Relaxed structures from a DFT study of a Si vacancy near the interface of SiO2 on 4H-SiC(11-20)

They can include metastable forms and reference structures, such as a clean host or a free molecule. Learned potentials proposed many of the starting structures, and made any amorphous part.

A periodic cell (C80H4O57Si105, charge -1, net moment 3 μB), relaxed in r2SCAN:
246
Lattice="10.6618 0 0 0 10.0772 0 0.455 0.5969 26.1351" pbc="T T T"
C 8.102 2.12 0.517
Si 2.803 0.161 0.623
C 2.822 2.084 0.583
C 6.417 9.525 0.612
Si 8.118 0.217 0.713
Si 4.57 5.194 0.72
C 4.551 7.084 0.657
C 10.049 7.227 0.736
Si 6.343 7.629 0.661
Si 1.018 2.64 0.772
Si 6.328 2.731 0.768
C 0.932 4.537 0.773
C 6.335 4.603 0.806
Si 9.919 5.357 0.783
C 1.084 9.52 0.754
Si 1.173 7.675 0.888
Si 9.018 2.736 2.141
Si 0.124 0.177 2.226
Si 5.447 0.157 2.164
Si 3.697 2.675 2.189
C 3.684 4.559 2.236
C 7.269 7.113 2.213
Si 9.045 7.776 2.235
C 3.673 9.622 2.192
C 9.013 9.664 2.224
C 5.461 2.045 2.253
C 0.118 2.061 2.26
C 9.026 4.627 2.26
Si 1.91 5.167 2.289
Si 7.248 5.229 2.304
Si 3.719 7.718 2.254
C 1.981 7.039 2.368
C 2.792 2.065 3.737
C 8.133 2.094 3.718
C 6.356 9.619 3.718
Si 2.799 0.173 3.751
Si 8.126 0.201 3.761
Si 1.01 2.687 3.798
Si 6.35 2.692 3.788
C 1.012 4.567 3.811
C 6.354 4.581 3.799
Si 4.581 5.203 3.788
Si 9.906 5.218 3.807
C 4.611 7.104 3.772
C 9.913 7.121 3.779
Si 1.033 7.725 3.825
Si 6.38 7.735 3.766
C 1.025 9.615 3.761
Si 0.131 0.174 5.313
Si 5.462 0.172 5.284
C 0.128 2.064 5.325
C 5.461 2.057 5.308
Si 3.688 2.693 5.296
Si 9.014 2.701 5.3
C 3.679 4.581 5.311
C 9.02 4.586 5.324
Si 1.912 5.208 5.337
C 1.92 7.104 5.343
C 7.254 7.111 5.301
Si 3.698 7.726 5.312
Si 9.021 7.739 5.321
C 3.686 9.615 5.288
C 9.013 9.63 5.297
Si 7.248 5.217 5.355
C 6.279 4.531 6.743
Si 2.799 0.173 6.839
Si 8.124 0.174 6.846
C 2.797 2.067 6.834
C 8.126 2.066 6.837
C 4.577 7.106 6.841
C 9.917 7.112 6.848
Si 6.358 7.714 6.846
C 1.023 9.618 6.849
C 6.345 9.621 6.822
Si 1.017 2.695 6.869
Si 6.354 2.701 6.868
C 1.028 4.582 6.863
Si 4.586 5.213 6.869
Si 9.895 5.218 6.865
Si 1.027 7.729 6.87
C 5.459 2.06 8.396
C 10.794 2.062 8.408
Si 3.686 2.692 8.379
Si 9.001 2.704 8.387
C 9.167 4.532 8.395
C 3.683 4.578 8.393
Si 1.91 5.208 8.408
C 1.916 7.107 8.402
C 7.25 7.259 8.378
Si 3.695 7.727 8.379
Si 9.021 7.713 8.389
C 3.683 9.616 8.379
C 9.023 9.623 8.381
Si 5.464 10.245 8.38
Si 10.793 10.253 8.393
C 2.789 2.062 9.909
C 8.12 2.062 9.928
Si 6.349 2.696 9.932
Si 4.592 5.21 9.917
Si 9.9 5.216 9.925
C 4.583 7.1 9.905
C 9.924 7.109 9.93
Si 1.029 7.731 9.936
Si 6.366 7.708 9.913
C 1.015 9.623 9.938
C 6.34 9.619 9.93
Si 2.792 10.246 9.92
Si 8.12 10.246 9.917
Si 1.013 2.698 9.95
C 1.033 4.584 9.958
C 6.282 4.525 10.073
Si 3.671 2.686 11.439
Si 3.703 7.713 11.431
C 5.441 2.059 11.495
C 10.772 2.084 11.518
Si 8.999 2.697 11.461
C 3.687 4.567 11.473
C 9.036 4.582 11.469
Si 1.928 5.212 11.487
Si 7.262 5.213 11.457
C 1.927 7.107 11.47
C 7.28 7.107 11.454
Si 9.047 7.738 11.46
C 3.675 9.603 11.463
C 9.006 9.625 11.46
Si 5.441 10.252 11.462
Si 10.78 10.262 11.477
C 2.733 2.038 12.924
C 4.649 7.038 12.909
C 8.082 2.05 13.002
Si 6.328 2.694 13.041
C 6.381 4.575 13.046
Si 4.601 5.16 13.006
Si 9.945 5.233 12.977
C 9.95 7.117 13.014
Si 1.069 7.747 13.015
Si 6.385 7.739 12.958
C 0.996 9.623 13.019
C 6.305 9.629 12.999
Si 2.764 10.236 12.994
Si 8.082 10.23 12.99
Si 1.016 2.729 13.067
C 1.076 4.625 13.065
Si 3.566 2.597 14.445
Si 8.97 2.735 14.447
Si 3.856 7.682 14.402
C 9.035 4.614 14.495
Si 7.282 5.302 14.514
C 2.072 7.21 14.541
C 7.26 7.163 14.514
Si 9.018 7.706 14.534
C 3.72 9.524 14.488
C 8.985 9.561 14.476
Si 10.694 10.22 14.518
C 5.354 2.042 14.575
C 10.715 2.039 14.595
C 3.723 4.502 14.601
Si 1.989 5.328 14.608
Si 5.448 10.224 14.586
H 8.492 9.94 15.379
H 2.872 2.087 15.644
O 4.753 7.266 15.748
O 0.961 5.062 15.845
O 3.057 9.483 15.818
O 5.475 2.701 15.89
O 6.434 5.019 15.889
Si 10.014 5.318 15.924
O 9.698 6.929 15.868
O 0.557 9.471 15.877
O 6.194 9.469 15.851
O 8.444 2.344 15.975
O 0.333 2.433 16.008
Si 4.986 4.291 15.995
Si 6.291 7.821 15.976
Si 1.781 8.411 15.961
Si 9.677 2.81 16.948
O 9.601 4.429 17.235
O 4.349 4.616 17.437
O 6.932 7.489 17.441
O 1.658 7.611 17.355
O 9.668 2.067 18.352
Si 1.733 7.791 18.95
Si 7.163 8.126 18.921
Si 4.553 4.276 18.99
O 8.61 8.874 18.981
O 3.314 8.026 19.225
O 5.86 9.066 19.16
O 4.008 2.805 19.294
O 6.121 4.319 19.362
O 0.636 8.919 19.364
O 3.696 10.425 19.626
O 1.4 6.471 19.839
Si 9.312 2.112 19.921
O 3.749 5.312 19.91
Si 4.407 9.022 19.86
Si 9.838 9.208 20.007
Si 3.299 1.743 20.249
O 7.76 2.445 20.172
O 7.194 7.085 20.153
O 1.709 1.999 20.25
O 9.692 0.661 20.475
O 10.165 3.208 20.742
Si 6.872 3.695 20.655
Si 2.466 5.704 20.801
Si 0.989 2.98 21.315
O 7.74 4.864 21.334
O 1.743 4.403 21.411
O 9.729 8.396 21.391
O 4.598 8.649 21.42
Si 7.175 6.35 21.594
O 3.717 1.779 21.807
O 5.796 3.252 21.754
O 3.017 6.616 22.027
O 5.656 6.355 22.167
Si 4.411 7.368 22.392
Si 4.999 2.209 22.673
O 8.111 7.001 22.738
O 1.013 2.296 22.791
Si 8.99 8.353 22.822
O 5.908 0.927 22.98
O 7.994 9.583 23.123
Si 7.198 0.666 23.923
O 8.081 2.032 23.922
O 4.413 7.895 23.913
O 4.534 2.9 24.041
O 10.043 3.774 24.045
O 10.136 8.282 23.967
Si 0.86 3.133 24.168
O 2.227 4.02 24.335
O 7.596 4.566 24.427
Si 8.646 3.308 24.75
Si 3.638 3.668 25.13
Si 3.964 8.355 25.386
Si 10.302 8.983 25.41
O 6.477 10.474 25.375
O 4.318 5.099 25.527
Si 7.767 5.798 25.503
O 7.447 7.423 25.458
O 0.966 9.961 25.524
O 3.872 9.995 25.478
O 9.146 10.118 25.52
O 0.76 2.454 25.637
H 6.018 2.89 25.735
O 9.379 5.656 25.674
O 2.473 7.749 25.7
H 1.915 5.53 26.039

A periodic cell (C80H4O57Si105, charge +1, net moment 1 μB), relaxed in r2SCAN:
246
Lattice="10.6618 0 0 0 10.0772 0 0.455 0.5969 26.1351" pbc="T T T"
C 8.1 2.12 0.535
Si 2.8 0.163 0.622
C 2.823 2.086 0.594
C 6.416 9.525 0.627
Si 8.116 0.22 0.718
Si 4.571 5.195 0.739
C 4.549 7.084 0.674
Si 6.339 7.63 0.683
Si 1.018 2.641 0.771
Si 6.328 2.732 0.783
C 0.932 4.538 0.796
Si 9.92 5.359 0.798
C 10.045 7.228 0.753
C 1.081 9.52 0.76
C 6.337 4.603 0.853
Si 1.171 7.676 0.893
Si 9.017 2.736 2.14
Si 0.121 0.179 2.225
Si 5.442 0.158 2.167
Si 3.693 2.676 2.192
Si 9.044 7.779 2.243
C 3.67 9.624 2.204
C 9.009 9.665 2.238
C 5.458 2.046 2.275
C 0.116 2.063 2.268
C 3.685 4.56 2.264
C 9.026 4.627 2.288
Si 1.912 5.169 2.301
Si 7.248 5.229 2.348
C 7.266 7.114 2.258
Si 3.714 7.721 2.257
C 1.979 7.04 2.384
Si 2.794 0.175 3.75
C 8.125 2.095 3.727
C 6.349 9.622 3.741
Si 8.12 0.204 3.758
C 2.789 2.068 3.752
Si 1.008 2.686 3.798
Si 6.345 2.691 3.798
C 1.021 4.568 3.838
Si 4.572 5.204 3.808
Si 9.911 5.218 3.819
C 4.604 7.105 3.795
C 9.912 7.12 3.801
Si 1.034 7.726 3.83
Si 6.366 7.741 3.788
C 1.022 9.615 3.771
C 6.345 4.583 3.879
Si 0.124 0.176 5.305
Si 5.449 0.181 5.282
C 0.116 2.064 5.328
C 5.454 2.071 5.33
Si 3.675 2.691 5.303
Si 9.008 2.696 5.289
C 9.011 4.582 5.337
Si 3.698 7.731 5.318
Si 9.018 7.747 5.317
C 3.681 9.617 5.303
C 9.005 9.631 5.303
C 3.702 4.583 5.362
Si 1.901 5.206 5.368
Si 7.25 5.204 5.417
C 1.913 7.103 5.371
C 7.255 7.107 5.37
Si 2.781 0.176 6.836
Si 8.122 0.19 6.829
C 2.773 2.069 6.837
C 8.115 2.063 6.834
Si 6.342 7.79 6.843
C 6.344 9.641 6.842
Si 0.993 2.693 6.864
Si 6.346 2.678 6.872
C 0.966 4.583 6.896
Si 4.62 5.2 6.908
Si 9.827 5.204 6.887
C 4.607 7.101 6.875
C 9.861 7.107 6.872
Si 1.01 7.735 6.882
C 1.001 9.62 6.854
C 6.446 4.582 7.047
C 5.437 2.061 8.392
C 10.763 2.075 8.405
Si 3.66 2.687 8.373
Si 8.978 2.681 8.384
C 3.667 4.575 8.388
C 8.801 4.583 8.391
C 7.231 4.763 8.397
Si 1.889 5.208 8.402
C 1.907 7.106 8.398
Si 3.679 7.736 8.374
Si 9.025 7.791 8.39
C 3.669 9.618 8.375
C 8.992 9.642 8.379
Si 5.436 10.264 8.375
Si 10.783 10.262 8.39
C 6.451 4.575 9.746
C 2.767 2.064 9.898
C 8.11 2.06 9.926
Si 0.991 2.695 9.947
Si 6.341 2.674 9.918
C 0.976 4.583 9.917
Si 4.627 5.196 9.867
Si 9.837 5.202 9.894
C 4.622 7.097 9.858
C 9.876 7.105 9.9
Si 1.017 7.737 9.918
Si 6.364 7.783 9.892
C 0.995 9.625 9.926
C 6.341 9.639 9.901
Si 2.775 10.25 9.914
Si 8.118 10.263 9.927
Si 3.661 2.686 11.422
C 3.714 4.57 11.414
C 9.028 4.578 11.445
Si 1.922 5.211 11.446
Si 7.266 5.201 11.374
C 1.927 7.106 11.433
C 7.284 7.104 11.374
Si 3.71 7.717 11.412
C 3.673 9.605 11.441
C 5.438 2.074 11.466
C 10.764 2.083 11.509
Si 8.996 2.691 11.463
Si 9.048 7.746 11.456
C 9 9.626 11.451
Si 5.431 10.261 11.453
Si 10.776 10.264 11.477
C 2.735 2.04 12.902
C 6.376 4.579 12.941
C 4.645 7.039 12.877
Si 6.374 7.744 12.921
C 8.079 2.051 12.988
Si 6.329 2.695 13.022
C 1.089 4.626 13.025
Si 4.595 5.161 12.976
Si 9.954 5.232 12.953
C 9.956 7.116 12.982
Si 1.077 7.747 13.003
C 0.997 9.622 13.002
C 6.302 9.632 12.969
Si 2.762 10.237 12.986
Si 8.079 10.233 12.988
Si 1.017 2.729 13.059
Si 3.567 2.597 14.431
Si 8.972 2.734 14.438
Si 7.29 5.302 14.44
Si 3.857 7.682 14.387
C 9.037 4.613 14.453
C 2.075 7.208 14.519
C 7.263 7.161 14.457
Si 9.022 7.705 14.513
C 3.72 9.524 14.473
C 8.987 9.56 14.461
Si 10.698 10.221 14.513
C 5.356 2.045 14.553
C 10.719 2.041 14.583
C 3.728 4.501 14.568
Si 1.994 5.328 14.585
Si 5.447 10.223 14.574
H 8.498 9.931 15.371
H 2.862 2.083 15.62
O 4.766 7.255 15.711
O 6.436 4.993 15.794
O 0.954 5.052 15.802
O 9.698 6.926 15.832
O 3.064 9.472 15.8
O 6.206 9.459 15.817
O 5.453 2.687 15.873
Si 10.009 5.314 15.902
O 0.563 9.464 15.858
O 8.442 2.346 15.955
O 0.329 2.431 15.991
Si 4.988 4.286 15.979
Si 6.301 7.812 15.957
Si 1.785 8.403 15.963
Si 9.673 2.807 16.944
O 9.591 4.43 17.203
O 1.657 7.596 17.343
O 4.379 4.63 17.418
O 6.952 7.468 17.404
O 9.67 2.071 18.342
Si 1.721 7.791 18.948
Si 7.166 8.097 18.906
Si 4.553 4.294 18.987
O 8.604 8.855 18.964
O 5.853 9.023 19.122
O 3.292 8.062 19.214
O 3.958 2.844 19.286
O 0.617 8.912 19.341
O 6.119 4.309 19.36
O 3.764 10.455 19.617
O 1.398 6.468 19.833
Si 9.312 2.109 19.918
O 3.763 5.359 19.883
Si 4.413 9.024 19.852
Si 9.824 9.2 19.998
O 7.197 7.059 20.138
Si 3.301 1.75 20.246
O 7.762 2.445 20.161
O 1.703 1.957 20.257
O 9.678 0.653 20.461
O 10.173 3.201 20.735
Si 6.874 3.689 20.655
Si 2.473 5.705 20.789
Si 0.998 2.968 21.305
O 7.741 4.856 21.341
O 1.774 4.383 21.381
O 9.718 8.398 21.39
O 4.602 8.644 21.411
Si 7.174 6.341 21.591
O 3.71 1.794 21.808
O 5.805 3.241 21.757
O 3.015 6.612 22.024
O 5.655 6.351 22.165
Si 4.41 7.364 22.384
Si 4.994 2.21 22.674
O 8.101 7.001 22.742
O 1.013 2.308 22.796
Si 8.982 8.35 22.82
O 5.887 0.921 23.001
O 7.99 9.579 23.144
Si 7.183 0.66 23.929
O 8.065 2.027 23.946
O 4.411 7.888 23.914
O 4.536 2.909 24.048
O 10.126 8.274 23.975
O 10.034 3.776 24.061
Si 0.855 3.139 24.169
O 2.219 4.032 24.358
O 7.58 4.565 24.465
Si 8.637 3.306 24.753
Si 3.638 3.675 25.128
Si 3.963 8.35 25.381
Si 10.3 8.979 25.408
O 6.472 10.465 25.395
Si 7.769 5.796 25.532
O 7.455 7.42 25.499
O 0.97 9.95 25.534
O 3.871 9.989 25.491
O 9.152 10.118 25.539
O 0.758 2.455 25.643
O 4.32 5.099 25.556
O 9.378 5.648 25.701
O 2.476 7.74 25.719
H 6.007 2.89 25.759
H 1.911 5.535 26.06

A periodic cell (C80H4O57Si105, charge -1, net moment 1 μB), relaxed in r2SCAN:
246
Lattice="10.6618 0 0 0 10.0772 0 0.455 0.5969 26.1351" pbc="T T T"
C 8.082 2.125 0.543
Si 2.782 0.164 0.635
C 2.803 2.089 0.598
C 6.397 9.527 0.639
Si 8.097 0.221 0.736
C 4.528 7.087 0.677
Si 6.321 7.632 0.703
Si 0.998 2.645 0.789
Si 6.309 2.736 0.799
C 0.912 4.541 0.804
Si 4.551 5.198 0.754
Si 9.898 5.361 0.822
C 10.021 7.232 0.766
C 1.062 9.523 0.769
C 6.318 4.607 0.863
Si 1.15 7.679 0.909
Si 0.102 0.181 2.243
Si 5.425 0.16 2.186
Si 3.675 2.679 2.208
Si 8.997 2.742 2.165
C 3.65 9.627 2.206
C 8.99 9.669 2.246
C 5.44 2.049 2.279
C 0.096 2.066 2.276
C 3.664 4.563 2.268
C 9.006 4.632 2.301
Si 1.89 5.172 2.319
C 7.241 7.117 2.269
Si 3.693 7.723 2.272
Si 9.017 7.782 2.27
Si 7.227 5.234 2.37
C 1.954 7.043 2.392
C 8.109 2.1 3.737
C 6.333 9.624 3.742
Si 2.775 0.178 3.764
Si 8.103 0.208 3.781
C 2.77 2.07 3.753
Si 0.99 2.691 3.816
Si 6.327 2.698 3.817
C 0.997 4.572 3.845
Si 4.556 5.209 3.825
Si 9.885 5.225 3.848
C 4.579 7.108 3.795
C 9.879 7.127 3.82
Si 1 7.728 3.849
Si 6.347 7.742 3.827
C 1.002 9.618 3.776
C 6.328 4.589 3.885
Si 0.108 0.179 5.324
Si 5.436 0.19 5.293
C 0.104 2.069 5.337
C 5.437 2.074 5.327
Si 3.667 2.695 5.312
Si 8.992 2.707 5.316
Si 3.658 7.73 5.324
C 3.663 9.619 5.298
C 8.991 9.637 5.312
C 3.68 4.582 5.359
C 8.992 4.593 5.357
Si 1.883 5.21 5.381
Si 7.22 5.222 5.448
C 1.87 7.105 5.372
C 7.222 7.12 5.396
Si 8.982 7.749 5.367
Si 2.777 0.174 6.843
C 2.769 2.069 6.838
C 8.109 2.068 6.843
C 4.54 7.102 6.834
C 6.327 9.66 6.822
Si 8.109 0.191 6.851
Si 0.99 2.699 6.879
Si 6.343 2.707 6.888
C 0.962 4.587 6.902
Si 4.62 5.212 6.9
Si 9.815 5.221 6.925
C 9.821 7.12 6.919
Si 0.974 7.732 6.905
Si 6.28 7.786 6.921
C 0.998 9.619 6.856
C 6.431 4.586 7.047
C 5.438 2.062 8.394
C 10.775 2.072 8.412
Si 3.672 2.691 8.375
Si 8.976 2.705 8.393
C 3.676 4.574 8.387
C 8.816 4.579 8.404
C 7.23 4.801 8.411
Si 1.901 5.21 8.407
C 1.912 7.105 8.4
Si 3.69 7.726 8.368
C 3.677 9.616 8.368
C 9.014 9.656 8.383
Si 5.451 10.265 8.372
Si 10.784 10.264 8.394
Si 8.958 7.781 8.5
Si 6.524 7.734 9.677
C 6.451 4.554 9.766
C 4.678 7.092 9.823
C 2.782 2.056 9.899
C 8.122 2.06 9.933
Si 1.007 2.691 9.943
Si 6.355 2.687 9.912
C 0.999 4.574 9.923
Si 4.661 5.202 9.866
Si 9.861 5.208 9.886
C 9.949 7.1 9.94
Si 1.044 7.728 9.928
C 1.016 9.62 9.927
C 6.368 9.622 9.876
Si 2.793 10.243 9.906
Si 8.128 10.264 9.915
C 7.312 7.094 11.345
Si 3.688 2.673 11.412
C 3.734 4.555 11.412
C 9.043 4.572 11.442
Si 1.95 5.203 11.438
Si 7.27 5.203 11.357
C 1.979 7.097 11.433
Si 3.77 7.7 11.37
Si 9.068 7.73 11.448
C 3.7 9.589 11.428
C 9.021 9.619 11.446
Si 5.465 10.233 11.419
C 5.453 2.045 11.468
C 10.779 2.077 11.51
Si 9.009 2.691 11.452
Si 10.792 10.257 11.466
C 2.752 2.026 12.897
C 6.397 4.562 12.945
Si 9.971 5.225 12.938
C 4.68 7.026 12.861
Si 6.412 7.725 12.871
C 8.097 2.039 12.987
Si 1.036 2.72 13.047
Si 6.344 2.679 13.005
C 1.108 4.617 13.024
Si 4.623 5.151 12.955
C 9.987 7.108 12.988
Si 1.109 7.736 12.984
C 1.023 9.612 12.996
C 6.329 9.613 12.954
Si 2.79 10.222 12.963
Si 8.102 10.221 12.971
Si 3.587 2.585 14.416
Si 8.988 2.725 14.425
Si 7.308 5.29 14.428
C 7.289 7.15 14.442
Si 3.888 7.669 14.358
C 5.374 2.031 14.543
C 9.059 4.603 14.451
C 2.106 7.198 14.512
Si 9.047 7.695 14.5
C 3.748 9.51 14.455
C 9.01 9.551 14.455
Si 5.475 10.209 14.543
Si 10.721 10.209 14.497
C 10.735 2.03 14.578
C 3.748 4.49 14.561
Si 2.015 5.318 14.57
H 8.521 9.924 15.362
H 2.889 2.083 15.616
O 4.787 7.247 15.7
O 6.458 4.995 15.798
O 0.978 5.051 15.8
O 9.712 6.919 15.84
O 3.09 9.469 15.787
O 6.226 9.452 15.804
O 5.485 2.681 15.866
Si 10.03 5.309 15.886
Si 6.324 7.803 15.923
Si 1.814 8.399 15.935
O 0.588 9.458 15.852
O 8.46 2.342 15.953
O 0.349 2.419 15.994
Si 5.012 4.277 15.954
Si 9.692 2.808 16.927
O 9.62 4.428 17.201
O 1.68 7.609 17.335
O 4.402 4.617 17.405
O 6.954 7.474 17.398
O 9.671 2.079 18.339
Si 1.724 7.794 18.932
Si 7.163 8.098 18.891
Si 4.563 4.292 18.968
O 8.6 8.861 18.976
O 5.855 9.028 19.13
O 3.29 8.065 19.234
O 3.962 2.848 19.29
O 0.615 8.907 19.344
O 6.124 4.305 19.367
O 3.765 10.46 19.623
O 1.401 6.466 19.815
Si 9.319 2.119 19.909
O 3.771 5.36 19.866
Si 4.415 9.029 19.857
Si 9.825 9.206 20.001
O 7.19 7.06 20.128
O 7.77 2.45 20.177
Si 3.305 1.756 20.25
O 1.706 1.96 20.265
O 9.688 0.663 20.455
O 10.179 3.212 20.729
Si 6.875 3.693 20.664
Si 2.481 5.709 20.769
Si 1 2.977 21.308
O 7.737 4.867 21.345
O 1.783 4.388 21.368
O 9.721 8.416 21.4
O 4.604 8.656 21.419
Si 7.167 6.354 21.586
O 3.714 1.801 21.811
O 5.806 3.248 21.767
O 3.015 6.619 22.006
O 5.649 6.363 22.164
Si 4.403 7.375 22.391
Si 4.991 2.22 22.689
O 8.094 7.019 22.73
O 1.006 2.325 22.799
Si 8.975 8.368 22.829
O 5.884 0.932 23.011
O 7.98 9.597 23.139
Si 7.178 0.671 23.948
O 4.384 7.892 23.918
O 8.054 2.042 23.951
O 4.517 2.922 24.05
O 10.109 8.285 23.986
O 10.019 3.781 24.061
Si 0.842 3.152 24.18
O 2.208 4.04 24.355
O 7.572 4.577 24.471
Si 8.625 3.316 24.777
Si 3.621 3.68 25.146
Si 3.942 8.352 25.397
Si 10.275 8.984 25.432
O 6.457 10.468 25.4
O 7.437 7.424 25.506
O 0.942 9.959 25.542
O 3.849 9.993 25.491
O 9.123 10.123 25.541
O 0.744 2.464 25.646
O 4.306 5.105 25.557
Si 7.751 5.8 25.555
O 9.362 5.65 25.713
O 2.451 7.749 25.722
H 5.998 2.904 25.762
H 1.89 5.541 26.07

A periodic cell (C80H4O57Si105), relaxed in r2SCAN:
246
Lattice="10.6618 0 0 0 10.0772 0 0.455 0.5969 26.1351" pbc="T T T"
C 8.1 2.119 0.538
Si 2.801 0.16 0.63
C 2.821 2.083 0.597
C 6.417 9.522 0.635
Si 8.116 0.217 0.726
Si 4.571 5.192 0.749
C 4.55 7.081 0.679
Si 6.341 7.626 0.694
Si 1.017 2.639 0.781
Si 6.327 2.729 0.792
C 0.932 4.535 0.801
Si 9.918 5.356 0.81
C 10.044 7.226 0.757
C 1.081 9.517 0.766
C 6.337 4.601 0.858
Si 1.171 7.673 0.902
Si 0.121 0.176 2.234
Si 5.443 0.155 2.178
Si 3.693 2.673 2.202
Si 9.015 2.735 2.153
C 3.67 9.621 2.208
C 9.009 9.662 2.242
C 5.457 2.043 2.277
C 0.115 2.06 2.273
C 3.684 4.557 2.268
C 9.026 4.625 2.295
Si 1.911 5.166 2.312
C 7.266 7.11 2.264
Si 3.715 7.717 2.268
Si 9.044 7.776 2.253
Si 7.247 5.224 2.36
C 1.979 7.037 2.389
C 8.124 2.094 3.73
C 6.351 9.617 3.744
Si 2.795 0.173 3.759
Si 8.121 0.204 3.767
C 2.788 2.065 3.754
Si 1.007 2.685 3.808
Si 6.343 2.687 3.81
C 1.018 4.567 3.843
Si 4.575 5.2 3.82
Si 9.907 5.216 3.835
C 4.605 7.101 3.8
C 9.913 7.12 3.805
Si 1.035 7.723 3.841
Si 6.369 7.737 3.804
C 1.023 9.612 3.775
C 6.345 4.579 3.88
Si 0.123 0.177 5.313
Si 5.449 0.18 5.289
C 0.116 2.064 5.331
C 5.453 2.06 5.33
Si 3.681 2.688 5.311
Si 9.005 2.699 5.302
C 9.007 4.585 5.348
Si 3.702 7.728 5.33
Si 9.017 7.748 5.327
C 3.68 9.612 5.306
C 9.005 9.632 5.305
C 3.701 4.579 5.362
Si 1.903 5.199 5.376
Si 7.236 5.203 5.434
C 1.915 7.098 5.376
C 7.258 7.109 5.378
Si 2.782 0.176 6.841
Si 8.12 0.197 6.835
C 2.775 2.067 6.838
C 8.116 2.064 6.833
C 6.344 9.641 6.843
Si 0.994 2.692 6.873
Si 6.352 2.7 6.886
C 0.972 4.58 6.898
Si 4.638 5.2 6.904
Si 9.829 5.204 6.91
C 4.611 7.103 6.882
C 9.859 7.11 6.874
Si 1.007 7.733 6.887
Si 6.353 7.789 6.866
C 1.003 9.617 6.854
C 6.438 4.574 7.036
Si 5.439 0.192 8.377
C 5.436 2.06 8.393
C 10.765 2.066 8.406
Si 3.667 2.69 8.375
Si 8.966 2.704 8.385
C 3.676 4.578 8.39
C 8.818 4.574 8.392
C 7.231 4.715 8.399
Si 1.897 5.206 8.404
C 1.908 7.105 8.399
Si 3.682 7.736 8.375
Si 9.015 7.792 8.39
C 3.67 9.619 8.376
C 8.994 9.643 8.38
Si 10.783 10.264 8.391
C 6.443 4.564 9.761
C 2.768 2.062 9.899
C 8.111 2.059 9.928
Si 0.991 2.694 9.942
Si 6.347 2.694 9.909
C 0.981 4.581 9.918
Si 4.645 5.194 9.876
Si 9.839 5.203 9.874
C 4.625 7.097 9.854
C 9.873 7.107 9.9
Si 1.014 7.735 9.916
Si 6.372 7.781 9.872
C 0.997 9.622 9.927
C 6.342 9.638 9.902
Si 2.776 10.25 9.912
Si 8.117 10.269 9.924
Si 3.667 2.682 11.419
C 3.713 4.565 11.416
C 9.024 4.581 11.437
Si 1.924 5.204 11.441
Si 7.25 5.199 11.361
C 1.928 7.101 11.431
C 7.287 7.105 11.366
Si 3.713 7.713 11.403
Si 9.046 7.747 11.447
C 3.673 9.6 11.44
C 9.001 9.627 11.45
C 5.435 2.062 11.471
C 10.763 2.084 11.508
Si 8.993 2.694 11.454
Si 5.431 10.26 11.451
Si 10.775 10.265 11.472
C 2.733 2.037 12.903
C 6.376 4.574 12.945
Si 9.949 5.23 12.94
C 4.647 7.036 12.872
Si 6.377 7.74 12.907
C 8.078 2.049 12.987
Si 6.325 2.69 13.014
C 1.086 4.624 13.024
Si 4.598 5.157 12.967
C 9.956 7.115 12.978
Si 1.077 7.744 12.995
C 0.998 9.62 13.001
C 6.304 9.626 12.968
Si 2.763 10.235 12.98
Si 8.08 10.233 12.981
Si 1.016 2.727 13.052
Si 3.566 2.594 14.427
Si 8.969 2.733 14.431
C 9.038 4.611 14.45
Si 7.288 5.296 14.434
Si 3.859 7.679 14.378
C 2.076 7.206 14.516
C 7.264 7.157 14.452
Si 9.022 7.703 14.503
C 3.722 9.52 14.469
C 8.987 9.558 14.458
Si 10.698 10.218 14.507
C 5.355 2.041 14.551
C 10.716 2.038 14.58
C 3.727 4.498 14.567
Si 1.993 5.325 14.577
Si 5.45 10.221 14.565
H 8.498 9.928 15.367
H 2.865 2.085 15.621
O 4.765 7.253 15.709
O 6.437 4.997 15.797
O 0.955 5.054 15.801
O 9.696 6.926 15.83
O 3.066 9.471 15.799
O 6.205 9.457 15.815
O 5.458 2.688 15.874
Si 10.009 5.314 15.891
Si 6.302 7.809 15.943
O 0.564 9.464 15.857
O 8.442 2.347 15.954
O 0.331 2.429 15.991
Si 4.989 4.285 15.969
Si 1.786 8.403 15.952
Si 9.674 2.811 16.935
O 9.594 4.433 17.2
O 1.659 7.602 17.34
O 4.384 4.628 17.415
O 6.95 7.47 17.4
O 9.668 2.078 18.34
Si 1.72 7.797 18.941
Si 7.167 8.094 18.898
Si 4.555 4.301 18.981
O 8.603 8.858 18.966
O 5.857 9.019 19.131
O 3.287 8.078 19.218
O 3.943 2.862 19.298
O 0.614 8.914 19.342
O 6.12 4.305 19.362
O 3.786 10.47 19.618
O 1.403 6.473 19.83
Si 9.316 2.115 19.913
O 3.775 5.377 19.876
Si 4.415 9.03 19.855
Si 9.823 9.204 19.998
O 7.204 7.054 20.131
O 7.766 2.448 20.167
Si 3.304 1.755 20.253
O 1.704 1.946 20.267
O 9.68 0.658 20.457
O 10.179 3.205 20.732
Si 6.873 3.69 20.658
Si 2.481 5.709 20.782
Si 1.002 2.969 21.306
O 7.739 4.857 21.344
O 1.787 4.38 21.365
O 9.719 8.407 21.393
O 4.595 8.65 21.416
Si 7.175 6.346 21.588
O 3.711 1.795 21.815
O 5.803 3.241 21.759
O 3.017 6.612 22.023
O 5.656 6.36 22.161
Si 4.409 7.369 22.389
Si 4.995 2.212 22.683
O 8.103 7.006 22.736
O 1.014 2.316 22.798
Si 8.983 8.356 22.824
O 5.89 0.924 23.007
O 7.988 9.583 23.143
Si 7.186 0.663 23.939
O 8.066 2.031 23.948
O 4.408 7.887 23.919
O 10.125 8.278 23.978
O 4.535 2.914 24.051
O 10.034 3.775 24.063
Si 0.855 3.143 24.176
O 2.222 4.033 24.357
O 7.584 4.568 24.468
Si 8.638 3.306 24.766
Si 3.637 3.675 25.139
Si 3.964 8.348 25.392
Si 10.298 8.978 25.419
O 6.473 10.463 25.4
Si 7.768 5.793 25.544
O 7.456 7.418 25.503
O 0.967 9.951 25.538
O 3.871 9.987 25.494
O 9.148 10.116 25.54
O 0.759 2.456 25.646
O 4.32 5.099 25.558
O 9.379 5.645 25.707
O 2.475 7.74 25.722
H 6.012 2.893 25.76
H 1.911 5.533 26.066
